Simulation summary

When the (10-10) surface of Y6RhSb2 (space group P-62m) (ending in Y over Sb) is calculated with r2SCAN+rVV10, the sphere-integrated magnetic moment of the topmost yttrium atoms is 0.03 μB.
When interstitial Ti in Lu2Ti4O11 (space group C2/c) is calculated with r2SCAN with HSE06 band edges (remark: further charges may be stable), the unpaired-spin count for q = +4 is 0.00, the unpaired-spin count for q = +3 is 1, the unpaired-spin count for q = +2 is 0.00 and the unpaired-spin count for q = -1 is 3.